{"formula": "KBiS2", "sg": "P-3m1", "xc": "DFT-HSE06", "E_form [eV atom⁻¹]": -0.78}
{"formula": "YLu3O6", "sg": "P3m1", "xc": "DFT-r2SCAN", "remark": "doubtful", "average lattice thermal conductivity at 300 K [W/mK]": 3.587, "lattice contribution to the thermal conductivity normal to the c axis at 300 K [W/mK]": 3.895, "c-axis lattice thermal conductivity at 300 K [W/mK]": 2.970, "mean phonon thermal conductivity κ_ph at 300 K, excluding phonon-isotope scattering [W/mK]": 3.589}